| Formula | Symmetry | Case | Functional | Remark | D(E) averaged from about 0.4 eV below to about 0.4 eV above EF [states/eV per atom] | Degree of spin polarisation around EF [%] | net magnetic moment of the simulation cell (spin only) [Bohr magnetons] | max. atomic spin moment ms [Bohr magnetons] |
|---|---|---|---|---|---|---|---|---|
| C1 Cr1 N2 Ti2 | No. 107 | neutral missing nitrogen atom (V_N) (next to 1 Cr and 5 Ti), 30-atom cell | HSE06 | not the ground state | 0.192 | -14.92 | 12.18 | 2.541 |